CaGe2As2 [R-3m] | HSE06+D3 | density: 5.26 g/cm³ | energy above competing phases: 71 meV/atom
MgMnGe2O6 [R3, No. 146] | r2SCAN+U | density: 5.28 g/cm³ | energy above competing phases: 17 meV/atom
Ba5Ga6O14 [Cmc21, No. 36] | r²SCAN | density: 5.45 g/cm³ | energy above competing phases: 42 meV/atom | cohesive energy: 5.18 eV/atom
MgTe [R-3m, No. 166] | r2SCAN+rVV10 | density: 4.85 g/cm³ | energy above competing phases: 25 meV/atom | cohesive energy: 3.16 eV/atom [expt.: MgTe (phase not stated): cohesive energy = 2.86 eV per atom (heats of formation); MgTe (wurtzite, P63mc): density = 3.86 g/cm³ (calculated density)]